RuO$_2$ adsorbed at the Ru/Si-terminated (110) face of CsCl-type RuSi by rev-vdW-DF2 (remark: the surface itself rearranges) => adsorption-induced change in zero-point energy 0.07 eV, Bader charge on the adsorbate (net) -2.03 e, Δφ on adsorption at 0.97 nm² per adsorbate 0.02 eV, upper end of the adsorbate's harmonic vibrational spectrum 693 cm-1
Al(CH3)2Cl adsorbed on Al/Ir-terminated IrAl(110) by rev-vdW-DF2 => adsorption-induced change in zero-point energy 0.05 eV, Bader charge on the adsorbate (net) 0.33 e, Δφ on adsorption at 1.02 nm² per adsorbate -0.15 eV, upper end of the adsorbate's harmonic vibrational spectrum 3015 cm-1